{"formula": "(101) surface of α-cristobalite SiO2 with 4.9 Q³ silanols/nm²", "case": "band of the Si-O stretch of OH bonded to Si and Zr (one mode per cell) at the reacting site before the step Zr-O-H* + HfCl4 → Zr-O-HfCl3* + HCl (earlier: ZrCl4 binds at O-H and loses Cl as HCl, then H2O replaces the grafted group's Cl with OH, releasing HCl (three times)), 1.6 nm² surface cell", "xc": "rev-vdW-DF2", "remark": "such values missed their lab check in r2SCAN+rVV10", "vibrational frequency in the harmonic approximation [cm^-1]": 834}